{"formula": "1T-PtS2", "case": "Re at the Pt position (RePt), 1/9 substitution", "experiment": "undoped PtS2 (P-3m1): band gap = 0.95 eV", "xc": "HSE06 hybrid DFT", "calculated widest gap near the Fermi level [eV]": 1.163, "calculated gap between filled and empty levels [eV]": 1.163, "net spin moment of the cell [μB]": 3, "largest spin moment on one atom [μB]": 2.483}